Simulation summary

Al(111) with no preadsorbed species, band of the rock of CH3 bonded to Si (the lower in wavenumber of 2 such; 3 modes per cell) at the reacting site after the step SiMe3* → SiMe2* + Me* (earlier: SiMe3(NMe2) dissociates at its bond to NMe2), in-plane cell area of 1.1 nm² by r2SCAN+rVV10 (remark: such values missed their lab check in r2SCAN+rVV10; the product may have lower forms) -> intensity-weighted mean harmonic frequency 757 1/cm, harmonic wavenumber after deuteration (H → D) 594 1/cm
4H-SiC(0001), with one H on each top Si atom, band of the symmetric C-H stretch of CH3 bonded to N (6 modes per cell) at the reacting site after the step Si-H* + Hf(NMe2)4 → Si-Hf(NMe2)3* + HNMe2, 1.0 nm² cell by r2SCAN+rVV10 (remark: the product may have lower forms) -> intensity-weighted mean harmonic frequency 2941 1/cm, ν_anh (Morse estimate) 2809 1/cm, harmonic wavenumber after deuteration (H → D) 2113 1/cm
cuprite cuprous oxide, H interstitial defect paired with a Cl dopant on an O site (H_i–Cl_O), charge -2, C1 symmetry, local vibrational mode: the highest of 3, mainly a stretch of Cu-H by RPBE at r2SCAN's lattice (remark: the structure may be metastable in r2SCAN) -> harmonic wavenumber ν̃ 1589 1/cm
bare GaN(10-10), band of the antisymmetric Ga-N stretch of N bonded to three Ga and Hf (mixed with the skeletal bend at Ga bonded to four N; the 3rd highest in wavenumber of 3 such; 3 modes per cell) at the reacting site after the step Hf(NMe2)4 → Hf(NMe2)3* + NMe2*, in-plane cell area of 1.0 nm² by r2SCAN+rVV10 (remark: the product may have lower forms) -> intensity-weighted mean harmonic frequency 496 1/cm, harmonic wavenumber after deuteration (H → D) 478 1/cm
diamond(111) with one C–H bond at each surface C atom, band of the torsion of CH3 bonded to N (mixed with the skeletal bend at Hf bonded to C and three N; Hf-N stretch of N bonded to two C and Hf; the lower in wavenumber of 2 such; one mode per cell) at the reacting site after the step C-H* + Hf(NMe2)4 → C-Hf(NMe2)3* + HNMe2, in-plane cell area of 0.9 nm² by r2SCAN+rVV10 (remark: the product may have lower forms; less sure, as it couples to atoms that were held) -> band position (harmonic approximation) 301 1/cm
otherwise H-covered Si(001)-2×1, band of the symmetric Ge-H stretch of GeH2 bonded to Ge and Si (one mode per cell) at the reacting site after the step Ge2H6(g) → Ge2H5* + H* (at the two atoms of one dimer (bare Si and bare Si)), 2.4 nm² cell by rev-vdW-DF2 (remark: the product may have lower forms) -> band position (harmonic approximation) 2005 1/cm
β-Si3N4(10-10) with 4.5 NH2 and 4.5 NH per nm², band of the antisymmetric N-C stretch of CH3 bonded to N (3 modes per cell) at the reacting site after the step N-H* + Hf(NMe2)4 → N-Hf(NMe2)3* + HNMe2, 1.3 nm² cell by DFT-PBEsol (remark: such values missed their lab check in r2SCAN+rVV10; the product may have lower forms) -> intensity-weighted mean harmonic frequency 1179 1/cm
α-Al2O3(0001) (hydroxylated, bridging OH: 15.3 nm⁻²), band of the symmetric C-H stretch of CH2 bonded to two C (one mode per cell) at the reacting site after the step Ru(chd)(CO)3 → Ru(chd)(CO)2* + CO (chd = 1,3-cyclohexadiene), in-plane cell area of 1.4 nm² by r2SCAN+rVV10 (remark: such values missed their lab check in r2SCAN+rVV10; the product may have lower forms) -> band position (harmonic approximation) 2999 1/cm, ν_anh (Morse estimate) 2864 1/cm, harmonic wavenumber after deuteration (H → D) 2186 1/cm
A-type lanthanum oxide, La vacancy paired with a N dopant on an O site (V_La–N_O), charge +4, at a 4-fold site of O, C1 symmetry, local vibrational mode: the 2nd highest of 6 by DFT-r2SCAN (remark: its lab check passed, but had no case like this) -> harmonic wavenumber ν̃ 1332 1/cm, harmonic vibrational frequency with the defect's ¹⁴N replaced by ¹⁵N 1301 1/cm
rutile germanium dioxide, H interstitial defect paired with a N dopant on an O site (H_i–N_O), charge +1, Cs symmetry, local vibrational mode: the highest of 3, mainly a stretch of O-H by HSE06 at r2SCAN's lattice (remark: rough, as the stretch pulls hard on its neighbours) -> harmonic wavenumber ν̃ 3395 1/cm
α-cristobalite SiO2(101) with 4.9 single silanols per nm², band of the Si-O stretch of OH bonded to Si (mixed with the motion of the slab's own bonds; bend of OH bonded to Si; the higher in wavenumber of 2 such; one mode per cell) at the reacting site before the step B-O-H* + Hf(NMe2)4 → B-O-Hf(NMe2)3* + HNMe2 (earlier: BCl3 binds at O-H and loses Cl as HCl, then H2O replaces the grafted group's Cl with OH, releasing HCl (twice)), 1.6 nm² cell by DFT-PBEsol (remark: such values missed their lab check in r2SCAN+rVV10) -> band position (harmonic approximation) 1002 1/cm
Mo(110) with no preadsorbed species, band of the rock of CH3 bonded to C (mixed with the C-C stretch of CH3 bonded to C; the 3rd highest in wavenumber of 8 such; 2 modes per cell) at the reacting site after the step SiH3(NiPr2) → SiH3* + NiPr2*, in-plane cell area of 1.1 nm² by DFT-PBEsol (remark: such values missed their lab check in r2SCAN+rVV10; the product may have lower forms) -> intensity-weighted mean harmonic frequency 908 1/cm
Rh(111) with no preadsorbed species, band of the rock of CH3 bonded to O (2 modes per cell) at the reacting site before the step OMe* + H* → MeOH (earlier: MeOH dissociates at a bond to H), in-plane cell area of 1.0 nm² by DFT-PBEsol (remark: such values missed their lab check in r2SCAN+rVV10) -> intensity-weighted mean harmonic frequency 1104 1/cm
Ru(0001) with no preadsorbed species, gain peak (mostly the rock of CH3 bonded to C) in the infrared difference spectrum (after less before, reacting groups only, field normal to the surface, 20 cm-1 line width) of the step AlMe2(OiPr) → AlMe(OiPr)* + Me*, in-plane cell area of 1.0 nm² by r2SCAN+rVV10 (remark: such values missed their lab check in r2SCAN+rVV10; the product may have lower forms) -> band position (harmonic approximation) 1116 1/cm
Ir(111) + 1/4 ML O (fcc hollows, 2×2), gain peak (mostly the antisymmetric C-H stretch of CH3 bonded to Pt; the lower in wavenumber of 2 such) in the infrared difference spectrum (after less before, reacting groups only, field normal to the surface, 20 cm-1 line width) of the step Pt(MeCp)Me3 → C9H15Pt* + H* (Pt(MeCp)Me3 dissociates at a C-H bond of the ring's methyl), in-plane cell area of 1.0 nm² by r2SCAN+rVV10 (remark: such values missed their lab check in r2SCAN+rVV10; the product may have lower forms) -> band position (harmonic approximation) 3099 1/cm
magnesium oxide (MgO) in Fm-3m, H interstitial defect paired with a Ga dopant on a Mg site (H_i–Ga_Mg), charge -2, C3v symmetry, local vibrational mode: the highest of 2 by PBEsol at r2SCAN's lattice -> harmonic frequency calculated in the 78-atom host supercell with one k-point 1659 1/cm
(OH + H)/AlN(10-10) at full coverage (one OH atop each surface Al, one H atop each surface N), band of the bend of OH bonded to Al and Hf (the higher in wavenumber of 2 such; one mode per cell) at the reacting site after the step O-H* + Hf(NMe2)4 → O-Hf(NMe2)3* + HNMe2, in-plane cell area of 0.9 nm² by r2SCAN+rVV10 (remark: noisy force constants; the product may have lower forms) -> band position (harmonic approximation) 1043 1/cm
amorphous InGaZnO4 with 6.9 OH/nm², gain peak (mostly the antisymmetric deformation of CH3 bonded to C) in the infrared difference spectrum (after less before, reacting groups only, field normal to the surface, 20 cm-1 line width) of the step O-H* + ZnEt2 → O-ZnEt* + C2H6, in-plane cell area of 1.2 nm² by r2SCAN+rVV10 (remark: such values missed their lab check in r2SCAN+rVV10; one small patch, and a learned potential made the glass; noisy force constants; the product may have lower forms) -> band position (harmonic approximation) 1483 1/cm
hydroxylated bixbyite Y2O3(111), with 3.1 bridging OH per nm², band of the rock of CH3 bonded to Si (mixed with the antisymmetric Si-C stretch of CH3 bonded to Si; the 2nd highest in wavenumber of 3 such; 2 modes per cell) at the reacting site after the step O-H* + SiMe3(NMe2) → O-SiMe3* + HNMe2, 1.9 nm² cell by rev-vdW-DF2 (remark: such values missed their lab check in r2SCAN+rVV10; the product may have lower forms) -> intensity-weighted mean harmonic frequency 727 1/cm
wurtzite BeO in P63mc, vacancy of O next to interstitial H, charge -1, Cs symmetry, local vibrational mode: the highest of 3 by DFT-r2SCAN -> harmonic wavenumber ν̃ 2381 1/cm, harmonic frequency with the defect's H replaced by D 1711 1/cm
Ag(111) with no preadsorbed species, gain peak (mostly the rock of CH3 bonded to N) in the infrared difference spectrum (after less before, reacting groups only, field normal to the surface, 20 cm-1 line width) of the step SiMe3(NMe2) → SiMe3* + NMe2*, in-plane cell area of 1.2 nm² by r2SCAN+rVV10 (remark: such values missed their lab check in r2SCAN+rVV10; the product may have lower forms) -> band position (harmonic approximation) 1206 1/cm
hydroxylated m-ZrO2(001) (7.5 μ-OH per nm²), band of the O-H stretch of hydrogen-bonded OH bonded to two Zr (4 modes per cell), in-plane cell area of 1.1 nm² by HSE06-D3(BJ) (remark: such values missed their lab check in r2SCAN+rVV10) -> intensity-weighted mean harmonic frequency 3654 1/cm
(2×1)-reconstructed Si0.25Ge0.75(001) surface terminated with hydrogen except at the reaction site, band of the symmetric stretch of H bonded to B and Si (mixed with the antisymmetric stretch of H bonded to B and Si; one mode per cell) at the reacting site after the step B2H6(g) → BH3* + BH3(g) (at the two atoms of one dimer (bare Si and bare Si)), in-plane cell area of 2.5 nm² by rev-vdW-DF2 (remark: the product may have lower forms) -> band position (harmonic approximation) 1631 1/cm
hydroxylated m-HfO2(001) (7.6 μ-OH per nm²), band of the bend of OH bonded to two Hf (mixed with the bend of OH bonded to three Hf; the 4th highest in wavenumber of 4 such; one mode per cell) at the reacting site after the step O-H* + HfCl4 → O-HfCl3* + HCl, in-plane cell area of 1.1 nm² by DFT-PBEsol (remark: such values missed their lab check in r2SCAN+rVV10; the product may have lower forms; less sure, as it couples to atoms that were held) -> band position (harmonic approximation) 647 1/cm
rhombohedral lanthanum aluminate in R-3c, H interstitial defect paired with a Mg dopant on an Al site (H_i–Mg_Al), charge -2, C1 symmetry, local vibrational mode: the 3rd highest of 3 by RPBE at r2SCAN's lattice (remark: may depend on the cell's size and k-points) -> harmonic wavenumber ν̃ 1087 1/cm
zinc-blende indium phosphide, Si dopant on an In site paired with an O dopant on a P site (Si_In–O_P), charge +2, Cs symmetry, local vibrational mode: the 5th highest of 7 found about its light atoms, in a phonon gap by DFT-r2SCAN (remark: its lab check passed, but had no case like this; the defect has a further local mode, which wasn't calculated) -> harmonic wavenumber ν̃ 260 1/cm, harmonic LVM frequency with the defect's ¹⁶O replaced by ¹⁸O 258 1/cm, harmonic vibrational frequency with silicon-30 substituted for the defect's silicon-28 atom 260 1/cm
zinc-blende gallium arsenide, O dopant on an As site paired with a B dopant on a Ga site (O_As–B_Ga), charge -1, Cs symmetry, local vibrational mode: the highest of 4, mainly a stretch of O-B by DFT-r2SCAN -> harmonic wavenumber ν̃ 1321 1/cm, harmonic frequency calculated in the 64-atom host supercell with one k-point 1307 1/cm, harmonic wavenumber ν̃ after ¹¹B → ¹⁰B isotope substitution of the defect boron atom 1360 1/cm, harmonic LVM frequency with the defect's ¹⁶O replaced by ¹⁸O 1291 1/cm